Calculated properties

crystal; symmetry; theory; compression modulus [GPa]
KLuTe₂; P6₃/mmc; HSE06; 30
Ba₂Zr₂S₅; P4/mmm; LDA; 70